TiGeSi in F222, substitutional Zn impurity at the Ge site, 1 in 12 / GGA-PBE / cell parameter a: 4.934 Å / lattice constant b: 8.461 Å / lattice constant c: 8.720 Å / avg. dopant–NN distance (10 neighbors): 2.730 Å / lattice volume change on a per-atom basis: 0.147 %
ordered Si0.5Ge0.5 in P3m1, substitutional Al impurity at the Si site (site 2 of 6), 1 in 18 / GGA-PBEsol / cell parameter a: 3.941 Å / lattice constant c: 19.26 Å / avg. dopant–NN distance (4 neighbors): 2.449 Å / lattice volume change on a per-atom basis: 0.696 %
HfO2 in P42/nmc / GGA-PBE (remark: doubtful) / cell parameter a: 3.589 Å / avg. NN distance rNN: 2.064 Å
NiFe in Cmmm / GGA-PBE / cell parameter a: 3.583 Å / lattice constant b: 10.74 Å / lattice constant c: 3.538 Å / density: 8.381 g/cm3 / avg. NN distance rNN: 2.509 Å / minimum atomic pair distance r_min: 2.501 Å [experiment: NiFe (tetrataenite, P4/mmm): density = 8.275 g/cm³ (calculated from cell)]
Si6C5Ge in Cm, substitutional Ga impurity at the Si site (site 2 of 6), 5.56% Ga / GGA-PBE / cell parameter a: 10.90 Å / lattice constant b: 3.159 Å / lattice constant c: 9.637 Å / mean shortest interatomic distance from the doping site: 1.981 Å / lattice volume change on a per-atom basis: 0.335 %
AlN in Fm-3m, Mg substituting for Al, 1 in 16 / GGA-PBEsol / cell parameter a: 4.061 Å / avg. dopant–NN distance (6 neighbors): 2.100 Å / lattice volume change on a per-atom basis: 1.178 %
tetragonal perovskite SrSnO3 / GGA-PBE / cell parameter a: 5.734 Å / lattice constant c: 8.336 Å / density: 6.163 g/cm3 / avg. NN distance rNN: 2.186 Å / average nearest-neighbor distance around Sr (CN = 8): 2.737 Å [experiment: SrSnO3 (orthorhombic, Pnma): density = 6.56 g/cm³ (powder, X-ray density)]
GaAl6P5As2 in R3m / GGA-PBE / cell parameter a: 3.939 Å / lattice constant c: 67.53 Å
InAlBAs3 in P3m1, substitutional Cd impurity at the In site, 1 in 4 / GGA-PBE / cell parameter a: 3.887 Å / lattice constant c: 10.03 Å / avg. dopant–NN distance (4 neighbors): 2.582 Å / lattice volume change on a per-atom basis: -1.304 %
4H-SiC in P63mc, N substituting for C (site 1 of 2), under -1.5% of biaxial strain in the (0001) plane, 25% N / GGA-PBE / cell parameter a: 3.047 Å / lattice constant c: 10.11 Å / avg. dopant–NN distance (4 neighbors): 1.895 Å / lattice volume change on a per-atom basis: -0.771 %
half-Heusler TiNiSi / GGA-PBEsol / cell parameter a: 5.517 Å / density: 5.327 g/cm3 / avg. NN distance rNN: 2.389 Å / average nearest-neighbor distance around Si (CN = 4): 2.389 Å
ordered PbS0.5Te0.5 in R-3m / GGA-PBEsol / cell parameter a: 4.363 Å / lattice constant c: 21.32 Å / density: 8.137 g/cm3 / avg. NN distance rNN: 3.032 Å / average nearest-neighbor distance around S (CN = 6): 2.978 Å
CoNiSi4 in P4/mmm, substitutional Ag impurity at the Ni site, 1 in 4 / GGA-PBE / cell parameter a: 3.854 Å / lattice constant c: 5.472 Å / avg. dopant–NN distance (8 neighbors): 2.509 Å / lattice volume change on a per-atom basis: 4.289 %
CaBe2Ge2 in Cmme, substitutional Ni impurity at the Be site (4-fold site), 1 in 12 / GGA-PBE / cell parameter a: 5.696 Å / lattice constant b: 5.698 Å / lattice constant c: 9.964 Å / avg. dopant–NN distance (4 neighbors): 2.414 Å / lattice volume change on a per-atom basis: 0.108 %
Ba2TiRuO6 in Fm-3m / GGA-PBEsol / cell parameter a: 7.937 Å
GaS, substitutional Ge impurity at the Ga site in a sheet, 1 in 18 / GGA-PBEsol / cell parameter a: 3.581 Å / thickness excluding van der Waals radii: 4.657 Å / avg. dopant–NN distance (4 neighbors): 2.436 Å / relative change in area per atom: 0.752 %
ordered GaAs0.5Sb0.5 in R3m / GGA-PBEsol / cell parameter a: 4.171 Å / lattice constant c: 40.84 Å
ordered Cd0.5Hg0.5Te in R3m, substitutional Cl impurity at the Te site (next to 3 Cd and 1 Hg), 1 in 14 / GGA-PBE / cell parameter a: 4.702 Å / lattice constant c: 23.27 Å / avg. dopant–NN distance (4 neighbors): 3.122 Å / lattice volume change on a per-atom basis: 1.014 %
CaHgF2I2 in R-3m / GGA-PBEsol / cell parameter a: 3.901 Å / lattice constant c: 34.07 Å / density: 5.907 g/cm3 / avg. NN distance rNN: 2.661 Å / minimum atomic pair distance r_min: 2.381 Å
Mo in Im-3m, Fe substituting for Mo, 6.25% Fe / GGA-PBE / cell parameter a: 3.147 Å / avg. dopant–NN distance (8 neighbors): 2.719 Å / lattice volume change on a per-atom basis: -1.488 %
Pt2S2SeTe in P3m1 / rev-vdW-DF2 / cell parameter a: 3.773 Å / lattice constant c: 9.730 Å
BaTiO3 in Pmm2, substitutional Nb impurity at the Ti site, under -3% of biaxial strain in the (100) plane, 1 in 8 / GGA-PBEsol / cell parameter a: 3.844 Å / lattice constant b: 4.067 Å / lattice constant c: 3.939 Å / avg. dopant–NN distance (6 neighbors): 1.982 Å / lattice volume change on a per-atom basis: 0.478 %
Ti4NbN5 in C2/m / GGA-PBEsol / cell parameter a: 9.968 Å / lattice constant b: 2.996 Å / lattice constant c: 7.352 Å
In2GaTe2S2 in Pm / GGA-PBE / cell parameter a: 7.576 Å / lattice constant b: 4.148 Å / lattice constant c: 13.59 Å / density: 4.817 g/cm3 / avg. NN distance rNN: 2.601 Å / lattice parameter β (conventional cell): 92.43 deg
CdMg4SeTe4 in R-3m, Sb substituting for Mg (next to 6 Te), 25% Sb / r²SCAN / cell parameter a: 4.190 Å / lattice constant c: 52.67 Å / avg. dopant–NN distance (6 neighbors): 3.107 Å / lattice volume change on a per-atom basis: 4.537 %
BiSb3SeTe5 in Cm / PBE+D3(BJ) / cell parameter a: 7.373 Å / lattice constant b: 4.258 Å / lattice constant c: 19.96 Å
TiAsCl in P3m1, substitutional S impurity at the Cl site, under -1% of biaxial strain in the (0001) plane, 25% S / PBE+D3(BJ) / cell parameter a: 3.422 Å / lattice constant c: 5.846 Å / avg. dopant–NN distance (3 neighbors): 2.406 Å / lattice volume change on a per-atom basis: -1.608 %
BiVSe4 in P-6m2 / PBE+D3(BJ) / cell parameter a: 3.507 Å / lattice constant c: 12.96 Å
Si6Ge5Sn in P3m1 / GGA-PBE / cell parameter a: 4.020 Å / lattice constant c: 19.72 Å
rocksalt PbTe in Fm-3m / GGA-PBEsol / cell parameter a: 6.442 Å [experiment: a = 6.454 Å (300 K)]
HfPt2Se5Te in Cm / r2SCAN+D3(BJ) / cell parameter a: 18.86 Å / lattice constant b: 3.755 Å / lattice constant c: 6.029 Å / density: 8.490 g/cm3 / avg. NN distance rNN: 2.550 Å / lattice parameter β (conventional cell): 91.35 deg
SnSi5C6 in P3m1, B substituting for Si (site 1 of 5), 1 in 15 / GGA-PBE / cell parameter a: 3.149 Å / lattice constant c: 15.66 Å / avg. dopant–NN distance (4 neighbors): 1.765 Å / lattice volume change on a per-atom basis: -2.228 %